First-principles data

A Vac$_\text{C}$[0] center (site 3 of 3) in monoclinic Ti$_{5}$Nb$_{3}$C$_{4}$ (space group No. 8) (pure-element reservoirs, 24-atom supercell) was studied in HSE06 hybrid DFT (remark: doubtful: it includes the strain energy of another functional's geometry), where its energy of formation equals 2.94 eV.

Within PBEsol+DMFT, an Au$_\text{Bi}$ center in R-phase BFO (1/8 substitution) is found to have a maximum dynamically screened moment of a d shell in the paramagnetic state of 4.692 μ_B and a largest instantaneous d-electron local moment of 4.721 μ_B.

A Mo$_\text{P}$ center in orthorhombic PNF$_{2}$ (space group No. 36) (1/8 substitution) was studied in HSE06+D3(BJ), where its theoretical gap between the highest occupied and lowest unoccupied levels equals 2.280 eV, its cell spin magnetic moment equals 1 μ_B and its largest on-site spin moment equals 0.806 μ_B.

Within HSE12s, monoclinic La$_{2}$IrRh$_{2}$Hg (space group No. 12) is found to have a theoretical VBM–CBM gap of 0.00 eV.

Within HSE06 hybrid DFT, a (010)-oriented surface of orthorhombic AgCoF$_{4}$ (space group No. 65) (3.6 Å thick layer) (remark: not the ground state) is found to have an electron affinity (EA) of 5.70 eV.

orthorhombic LaTaN$_{2}$O (space group No. 69) was studied in HSE06 hybrid DFT, where its formation energy equals -2.09 eV per atom.

The (001) surface of Zr2Pd2Au (space group Cmcm) (7.3 Å film) was studied in r2SCAN+D3(BJ)-ATM+SOC, where its DOS near E$_{F}$ (about ±0.2 eV) equals 0.704 states/eV per atom.

Within DFT (PBEsol), Te substituting for As in Fr3Cu3As2 (space group R-3m) (1 in 8) (remark: doubtful) is found to have an energy of substitution of 0.07 eV.

Au substituting for Ti (15-fold site) in Ti5Ge3 (space group P63/mcm) (1 in 20) was studied in vdW-DF3-opt1 (remark: doubtful: it includes the strain energy of another functional's geometry), where its energy of substitution equals 1.30 eV.

Within DFT (PBEsol), monoclinic ordered Cd$_{0.25}$Hg$_{0.25}$Zn$_{0.5}$Se (space group No. 6) is found to have a Θ$_{D}$ (elastic) of 201.1 K.

The (100) surface of CaAuBi2 (space group I4/mmm) (4.7 Å film) was studied in DFT (PBEsol), where its mean NN distance equals 2.963 Å, its height difference between the highest and lowest nuclei in the film equals 3.036 Å and its closest atom–atom distance equals 2.825 Å.

Within DFT (PBEsol), a (110)-oriented film of PdSn (approximately 10 Å thick, with Si on the outermost Sn sites) is found to have a mean NN distance of 2.538 Å, a thickness t measured between outermost atomic centres of 8.118 Å and a separation between a replacement atom and the closest atom in the rest of the thin film of 2.323 Å.

A W$_\text{Ir}$ center (site 1 of 2) in orthorhombic TaIr (space group No. 51) (W doping level: 16.7%) was studied in DFT (PBEsol), where its DOS near E$_{F}$ (about ±0.4 eV) equals 0.727 states/eV per atom.

An In$_\text{Pd}$ center (site 1 of 3) in tetragonal Sr$_{2}$Pd$_{4}$CuSn$_{3}$ (space group No. 115) (1/16 substitution) was studied in r2SCAN meta-GGA, where its cell length a equals 4.552 Å, its c equals 10.84 Å, its mean dopant–neighbour distance over the 4 closest atoms equals 2.844 Å and its lattice volume change on a per-atom basis equals 1.191 %.

Hg substituting for Mg in MgLa2Cu4Si3 (space group P-4m2) (1 in 4) was studied in r2SCAN+SOC, where its DOS near E$_{F}$ (about ±0.4 eV) equals 0.413 states/eV per atom.

trigonal CsGeSbBr$_{6}$ (space group No. 149) was studied in DFT (PBEsol), where its formation energy equals -1.02 eV per atom.

A Hg$_\text{Zn}$ center in monoclinic Zr$_{4}$Zn$_{2}$In$_{5}$ (space group No. 10) (Hg doping level: 16.7%) was studied in r2SCAN+D3(BJ)-ATM, where its DOS near E$_{F}$ (about ±0.4 eV) equals 0.418 states/eV per atom.

Within r2SCAN+SOC, a Tl$_\text{Ga}$ center in tetragonal TaZn$_{2}$Ga$_{4}$ (space group No. 139) (1/16 substitution) is found to have a DOS near E$_{F}$ (about ±0.4 eV) of 0.344 states/eV per atom.

A Vac$_\text{Ca}$[0] center in orthorhombic calcium hexafluorozirconate (CaZrF$_{6}$) (space group No. 67) (32-site supercell) was studied in r2SCAN meta-GGA, where its mean radial displacement of the defect's first coordination shell (positive outward) equals -0.047 Å and its maximum change in position of a host atom equals 0.366 Å.

Within DFT (PBEsol), tetragonal NdRh2Ge2 (space group I4/mmm) is found to have a spin polarization near the Fermi level of 67.61 % and a largest on-site spin moment of 3.267 μ_B. Measurements on it find an ordered moment of 3.02 μB (for Nd).

A (010)-oriented surface of orthorhombic Rh$_{3}$GeBi$_{2}$ (space group No. 36) (10.1 Å thick layer) was studied in DFT (PBEsol) (remark: doubtful: the cell, or its vacuum, may be too small for this result), where its E$_{surf}$ equals 1.09 J/m².

A (110)-oriented surface of tetragonal MoCo$_{2}$Al (space group No. 123) (5.7 Å thick layer) was studied in DFT (PBEsol), where its E$_{surf}$ equals 2.91 J/m².

A (11$\bar{2}$0)-oriented surface of rhombohedral CaPuO$_{4}$ (space group No. 166) (5.8 Å thick layer) was studied in PBEsol+U, where its electron affinity (EA) equals 4.76 eV.

Within DFT-LDA, monoclinic Y$_{6}$CSe$_{5}$ (space group No. 12) is found to have a DOS near E$_{F}$ (about ±0.4 eV) of 0.414 states/eV per atom.